First-principles data

Q: What does TM give for the Mg-Mn-Sn compound MgMnSn (P4/nmm, No. 129) (remark: doubtful: it includes the strain energy of another functional's geometry)?
A: The E_form is -0.06 eV per atom.